Simulation summary

crystal, space group, system, theory, result
AgCrVO₄, #1, -, r2SCAN+U, calculated density 4.81 g/cm^3; E_hull (compound itself excluded from the hull) 172 meV/atom
LaAu₂O, #129, -, r2SCAN meta-GGA, E_form -1.71 eV per atom
NbVCo, Imma, -, DFT (PBEsol), E_form -0.20 eV per atom
TiCoH₃, #63, -, r2SCAN meta-GGA, shear elastic modulus 81 GPa; elastic modulus 207 GPa
Cs₄(CN)Cl₃, #39, (211) surface plane, r2SCAN meta-GGA, surface energy per unit area 0.17 J m⁻²
Mn₃FeIr₂, #1, -, r2SCAN meta-GGA, volume 13.7 Å³/atom
CaLaYPo₄, #8, -, r2SCAN+rVV10, calculated density 6.83 g/cm^3; E_hull (compound itself excluded from the hull) 38 meV/atom; cohesive energy 4.41 eV per atom
Be2SiSe4, I-4, (110) surface, r2SCAN+rVV10, surface energy per unit area 0.90 J m⁻²